Calculations on Hf4AlN3 (P63/mmc) with PET-OMat-S (machine-learned potential) (remark: without LO-TO splitting) yield a top optical phonon of 537 cm-1.